Simulation summary

crystal; space group; functional; remark; formation energy [eV/atom]
zirconium nickel tin (ZrNiSn); #186; PBEsol; -; -0.67
Cu2GaScS4; #121; PBEsol; -; -0.90
SnPb3STeSe2; #25; SOGGA11; -; -0.43
InGaAl2O6; #160; r2SCAN+D3(BJ); -; -2.55
MgPbSeS; #1; LDA; -; -0.92
Mg2Co3As; R-3m; HSE06; doubtful; -0.21
LiTiRhPb; #216; LDA; -; -0.48
YSnN2; #166; PBEsol; -; -0.57
LiCuC2; P4/mmm; r²SCAN; -; 0.22
AgCuBi; #107; PBEsol; -; 0.20
Rb4PI; R-3m; optB86b-vdW; doubtful: it includes the strain energy of another functional's geometry; -0.73
Ag3AuTeSe; #8; HSE06+D3(BJ); doubtful: it includes the strain energy of another functional's geometry; 0.00
ScBiO4; Cmmm; r²SCAN; -; -2.17
Ti2NbSe6; #148; r2SCAN+D3(BJ); -; -1.18
PoTe3Cl4; #8; HSE06+D3(BJ); -; -0.44
nickel digermanide (NiGe2); #225; LDA; doubtful: it includes the strain energy of another functional's geometry; -0.23
Ta2Al3In; Fmmm; HSE06; -; 0.05
LiYSe2; #141; r²SCAN; -; -1.96
TiRu3C2N2; #139; PET-MAD-S 1.6 (machine-learned potential); -; 0.15
BeZn2STe2; #186; r2SCAN+D3(BJ)-ATM; -; -0.64
BaLaPt4; #216; MACE-MPA-0 (machine-learned potential); -; -0.89
ZrTaAlC; #186; r²SCAN; -; -0.71
CaLuNi2As2; #164; PBEsol; -; -0.94
Au2ZrP2; #164; OFR2; -; -0.42